DFT results

crystal	space group	functional	result
LiPa<sub>3</sub>O<sub>8</sub>	P-62c	r²SCAN	theoretical band gap E<sub>g</sub> 3.25 eV
RhTi<sub>2</sub>Se<sub>4</sub>	C2/m	r²SCAN	incompressibility 91 GPa